{"formula": "initially bare a-InGaZnO4 after replacement of 0.9 O/nm² with Br (2 Br per O replaced)", "case": "removal of one surface atom as ZnBr2(g), cell area 1.16 nm²", "xc": "RPBE//r2SCAN+rVV10", "remark": "not checked against measurements; an upper bound; one patch of a glass that a learned potential made", "removal energy (at the easiest site found, with any ligands taken from the surface) [eV]": 2.76}
{"formula": "initially bare Cu(100), after adsorbing 3.9 Cl per nm²", "case": "removal of one surface atom as Cu(g), 1.01 nm² cell", "xc": "RPBE//r2SCAN+rVV10", "remark": "not checked against measurements; an upper bound", "removal energy (at the easiest site found, with any ligands taken from the surface) [eV]": 3.15}
{"formula": "initially bare bixbyite In2O3(111), after adsorbing 1.7 HBr per nm²", "case": "removal of one surface atom as H2O(g), 1.78 nm² cell", "xc": "r2SCAN+rVV10", "remark": "not checked against measurements; an upper bound", "removal energy (at the easiest site found, with any ligands taken from the surface) [eV]": 2.75}
{"formula": "MgO(100) (initially clean) + 2.8 HBr(ads) per nm²", "case": "removal of one surface atom as MgBr2(g), cell area 1.41 nm²", "xc": "HSE06//r2SCAN+rVV10", "remark": "not checked against measurements; a rebuilt layer, which a real surface needn't reach; an upper bound", "removal energy (at the easiest site found, with any ligands taken from the surface) [eV]": 2.69}
{"formula": "hydroxylated monoclinic HfO2(001), with 7.6 bridging OH per nm², after adsorbing 5.7 HCl per nm²", "case": "removal of one surface atom as H2O(g), 1.05 nm² cell", "xc": "HSE06//r2SCAN+rVV10", "remark": "not checked against measurements; a rebuilt layer, which a real surface needn't reach; an upper bound", "removal energy (at the easiest site found, with any ligands taken from the surface) [eV]": 0.89}
{"formula": "initially bare Ru(10-10), after adsorbing 26.2 O per nm²", "case": "removal of one surface atom as RuO3(g), 0.92 nm² cell", "xc": "RPBE//r2SCAN+rVV10", "remark": "not checked against measurements; a rebuilt layer, which a real surface needn't reach; an upper bound; r2SCAN+rVV10's magnetism here may be an artefact", "removal energy (at the easiest site found, with any ligands taken from the surface) [eV]": 3.80}
{"formula": "surface formed by adsorbing HF on bare rutile TiO2(110) at an areal density of 5.2 nm⁻²", "case": "removal of one surface atom as TiF4(g), cell area 1.15 nm²", "xc": "HSE06//r2SCAN+rVV10", "remark": "not checked against measurements; a rebuilt layer, which a real surface needn't reach; an upper bound; sensitive to the slab's thickness", "removal energy (at the easiest site found, with any ligands taken from the surface) [eV]": 4.44}
{"formula": "initially bare Si(100), with buckled dimers (p(2×2)), after adsorbing 5.1 Br per nm²", "case": "removal of one surface atom as SiBr(g), 1.18 nm² cell", "xc": "HSE06//r2SCAN+rVV10", "remark": "not checked against measurements; an upper bound", "removal energy (at the easiest site found, with any ligands taken from the surface) [eV]": 5.86}
{"formula": "Si0.5Ge0.5(100)-(2×1), with one H on each dimer atom", "case": "removal of one surface atom as SiH(g), 1.23 nm² cell", "xc": "HSE06//r2SCAN+rVV10", "remark": "not checked against measurements; an upper bound; one random arrangement of the alloy", "removal energy (at the easiest site found, with any ligands taken from the surface) [eV]": 6.20}
{"formula": "HCl-adsorbed hydroxylated β-Ga2O3(010) (1.5 HCl/nm² on a surface with 5.8 terminal and 5.8 bridging OH/nm²)", "case": "removal of one surface atom as H2O(g), cell area 1.37 nm²", "xc": "HSE06//r2SCAN+rVV10", "remark": "not checked against measurements; an upper bound", "removal energy (at the easiest site found, with any ligands taken from the surface) [eV]": 0.70}
{"formula": "hydroxylated α-Al2O3(0001) at 15.3 bridging OH per 100 Å² after adsorbing 0.7 HF per 100 Å²", "case": "removal of one surface atom as H2O(g), cell area 1.37 nm²", "xc": "r2SCAN+rVV10", "remark": "not checked against measurements; a rebuilt layer, which a real surface needn't reach; an upper bound", "removal energy (at the easiest site found, with any ligands taken from the surface) [eV]": 0.64}
{"formula": "F-covered TiN(100) at a coverage of 16.8 F atoms/nm², starting from the clean surface", "case": "removal of one surface atom as NF3(g), cell area 0.71 nm²", "xc": "r2SCAN+rVV10", "remark": "not checked against measurements; a rebuilt layer, which a real surface needn't reach; an upper bound; the slab may be too thin", "removal energy (at the easiest site found, with any ligands taken from the surface) [eV]": 15.90}
{"formula": "hydroxylated α-quartz SiO2(0001) with 9.7 geminal silanols per nm², after adsorption of 2.8 HCl per nm²", "case": "removal of one surface atom as H2O(g), cell area 1.44 nm²", "xc": "r2SCAN+rVV10", "remark": "not checked against measurements; an upper bound", "removal energy (at the easiest site found, with any ligands taken from the surface) [eV]": 0.88}
{"formula": "F-covered AlN(10-10) at a coverage of 13.0 F atoms/nm², starting from the clean surface", "case": "removal of one surface atom as AlF3(g), cell area 0.93 nm²", "xc": "r2SCAN+rVV10", "remark": "not checked against measurements; a rebuilt layer, which a real surface needn't reach; an upper bound; not fully relaxed", "removal energy (at the easiest site found, with any ligands taken from the surface) [eV]": 3.22}
{"formula": "rearranged form of hydroxylated hexagonal La2O3(0001), with OH, after replacing 2.5 OH per nm² by Cl", "case": "removal of one surface atom as LaCl3(g), 1.20 nm² cell", "xc": "r2SCAN+rVV10", "remark": "not checked against measurements; an upper bound", "removal energy (at the easiest site found, with any ligands taken from the surface) [eV]": 7.73}
{"formula": "Ge(100) slab with O surface coverage of 0.8 atoms per square nanometre, built from the bare p(2×2) surface with buckled dimers", "case": "removal of one surface atom as GeO(g), cell area 1.28 nm²", "xc": "HSE06//r2SCAN+rVV10", "remark": "not checked against measurements; a rebuilt layer, which a real surface needn't reach; an upper bound", "removal energy (at the easiest site found, with any ligands taken from the surface) [eV]": 3.31}